First-principles data

- ZB GaAs, Sn–Te defect pair (Sn(Ga)–Te(As)): DFT-HSE06 E(+2/0) - E_VBM 1.14 eV, E_CBM - E(+2/0) 0.21 eV
- Ga4SnS7 in Pc, interstitial S: r2SCAN with HSE06 band edges (remark: further charges may be stable) E(+2/0) - E_VBM 1.05 eV, E_CBM - E(+2/0) 2.19 eV, acceptor ionization energy (0/−1) 2.13 eV, E_CBM - E(0/−1) 1.12 eV, E(−1/−2) - E_VBM 2.22 eV, E_CBM - E(−1/−2) 1.02 eV